Computed values

## short-circuited Pt(110)/Hf0.5Zr0.5O2(001)/Pt(110) capacitor with a polar Pca2_1 film, 8 cation planes thick, ordered alloy, fcc Pt strained to fit the film, abrupt single-domain model, polarization counted from cubic fluorite, polarized from bottom to top, with one O vacancy in the outermost layer at the bottom interface, one per 79 Å², neutral cell, planes counted from the interface that the polarization points away from
r²SCAN+rVV10 results
remark: not checked against measurements; the electrode is strained by up to 5.7%; an electrode reconstructed
defect-induced band shift relative to the Fermi level in cation plane 7: -0.02 eV
defect-induced band shift relative to the Fermi level in cation plane 8: -0.02 eV